Simulation summary

Task: estimate the r2SCAN result for SrY₃Co in Pm3̄m.
Answer: magnetic moment 0.00 μB/atom

Task: estimate the r2SCAN result for Sc₄BCl₆ in Pbam.
Answer: L* value 54, a* 5, b* (CIELAB color) 23 and C*_ab 23

Q: What does r²SCAN+rVV10 give for C₁₀H₁₄N₂O₄ in P1̄?
A: The 2p orbital population per C atom (occupied states) is 2.6, the carbon 2p band centre (filled states only, valence band top at zero) is -5.75 eV, the 1s orbital population per H atom (occupied states) is 0.6, the hydrogen 1s band centre (filled states only, valence band top at zero) is -6.15 eV, the 2p orbital population per O atom (occupied states) is 4.7 and the oxygen 2p band centre (filled states only, valence band top at zero) is -3.79 eV.

Task: estimate the r²SCAN+U result for RbLiPuO3 in P21/m.
Answer: hull distance 22 meV/atom and density ρ 6.29 g/cm3